SrCa3O12 [C2, No. 5] | r2SCAN | calculated band gap: 2.92 eV
La2Hf2O5Se2 [I4/mmm, No. 139] | revTPSS | m_h* (harmonic average over directions): 0.555 m₀
TiPt2SSe5 [P3m1, No. 156] | HSE06 (remark: doubtful) | calculated band gap: 0.31 eV
C4H4GaI3N2 [P-1, No. 2] | optPBE-vdW (remark: doubtful: it includes the strain energy of another functional's geometry) | E_f: -0.26 eV per atom